Formula & Space group & System & Method & Result & lab value \\
\hline
VMoS$_2$Se$_2$ & P3m1 & - & PBE+D3(BJ) & density of states within about 0.2 eV of the Fermi level 0.295 states/eV per atom; spin polarisation near the Fermi level -37.19 %; largest spin moment on one atom 0.730 μB & - \\
NbNiGe$_2$Si$_2$ & C2 & at 5 GPa & PBE & density of states within about 0.2 eV of the Fermi level 0.674 states/eV per atom & - \\
rock-salt ZrC & - & - & LDA & density of states within about 0.2 eV of the Fermi level 0.156 states/eV per atom; mean Fermi velocity 5.569 10⁵ m/s & - \\
Si$_2$CGe & P3m1 & - & PBEsol & density of states within about 0.2 eV of the Fermi level 0.195 states/eV per atom & - \\
HfZrNb$_2$Se$_8$ & - & 2D form, in the HfZrTi$_2$Se$_8$ lattice & PBE & density of states within about 0.2 eV of the Fermi level 0.444 states/eV per atom & - \\
ordered Ga$_{0.5}$In$_{0.5}$Sb & P3m1 & under biaxial strain of +2% in the (0001) plane & LDA & density of states within about 0.2 eV of the Fermi level 0.043 states/eV per atom; mean in-plane stress, positive in tension 1.983 GPa & - \\
MnCoNi$_6$ & C2/m & under biaxial strain of +1% in the (001) plane & PBE & density of states within about 0.2 eV of the Fermi level 1.310 states/eV per atom; spin polarisation near the Fermi level -65.46 %; largest spin moment on one atom 3.296 μB; energy relative to the unstrained cell 1.957 meV/atom; mean in-plane stress, positive in tension 2.775 GPa & - \\
NbAl$_2$ & Fm$\bar{3}$m & - & revPBE & density of states within about 0.2 eV of the Fermi level 1.120 states/eV per atom & - \\
HfNbN$_2$ & P$\bar{6}$m2 & (0001) biaxial strain, ε$_∥$ = +1.5%, ε$_⊥$ = 0 & revPBE & density of states within about 0.2 eV of the Fermi level 0.389 states/eV per atom; mean Fermi velocity 4.335 10⁵ m/s & - \\
CoFe & Cmmm & +1% [001] uniaxial strain, lateral dimensions fixed & PBE & density of states within about 0.2 eV of the Fermi level 0.859 states/eV per atom; mean Fermi velocity 3.615 10⁵ m/s; spin polarisation near the Fermi level -61.18 %; largest spin moment on one atom 2.541 μB & unstrained CoFe (CuZn type, Pm-3m): ordered moment = 3 μB (for Fe, ordered state) \\
LaRu$_3$As$_2$ & P6/mmm & under biaxial strain of -0.8% in the (0001) plane & PBEsol & density of states within about 0.2 eV of the Fermi level 0.654 states/eV per atom; mean in-plane stress, positive in tension -2.214 GPa & - \\
PdPt3Ge2Si2 & Pm & - & PBE & density of states within about 0.2 eV of the Fermi level 0.279 states/eV per atom & - \\
Sc$_2$Hf$_5$ZrN$_2$ & Amm2 & under biaxial strain of -0.75% in the (100) plane & PBE & density of states within about 0.2 eV of the Fermi level 0.634 states/eV per atom; energy relative to the unstrained cell 1.715 meV/atom; mean in-plane stress, positive in tension -1.944 GPa & - \\
Cu$_2$PI & R$\bar{3}$m & - & TPSS & density of states within about 0.2 eV of the Fermi level 0.532 states/eV per atom; mean Fermi velocity 6.525 10⁵ m/s & - \\
FeNiP$_2$Br$_2$ & Pm & under biaxial strain of -2.4% in the (001) plane & LDA & density of states within about 0.2 eV of the Fermi level 0.560 states/eV per atom & - \\
CdIn2GeO6 & P-6m2 & - & r2SCAN & density of states within about 0.2 eV of the Fermi level 0.078 states/eV per atom & - \\
NaLiSn$_4$As$_4$ & P2/m & under biaxial strain of +0.8% in the (001) plane & PBE & density of states within about 0.2 eV of the Fermi level 0.337 states/eV per atom; energy relative to the unstrained cell 0.731 meV/atom; mean in-plane stress, positive in tension 0.600 GPa & - \\
Ta$_2$ZrC$_3$ & Immm & in the Ta$_2$TiC$_3$ lattice & LDA & density of states within about 0.2 eV of the Fermi level 0.274 states/eV per atom & - \\
TaSi$_2$C$_2$Sn & P3m1 & - & r2SCAN & density of states within about 0.2 eV of the Fermi level 0.529 states/eV per atom & - \\
MnCo$_2$Pd & P4mm & uniaxial strain ε = +3% along [110] & r2SCAN & density of states within about 0.2 eV of the Fermi level 0.677 states/eV per atom; mean Fermi velocity 3.233 10⁵ m/s; spin polarisation near the Fermi level -59.05 %; largest spin moment on one atom 3.736 μB & - \\
HfZr$_2$CN$_2$ & P3m1 & - & LAK & density of states within about 0.2 eV of the Fermi level 0.280 states/eV per atom & - \\
MgCNi$_3$ & Pm$\bar{3}$m & - & RPBE & density of states within about 0.2 eV of the Fermi level 0.895 states/eV per atom & - \\
Sc$_2$ZnPb & P4/mmm & uniaxial strain ε = +4.5% along [100] & LDA & density of states within about 0.2 eV of the Fermi level 0.707 states/eV per atom; mean Fermi velocity 2.944 10⁵ m/s & - \\
TaReS$_4$ & P$\bar{6}$m2 & at 2 GPa & r2SCAN & density of states within about 0.2 eV of the Fermi level 0.710 states/eV per atom & - \\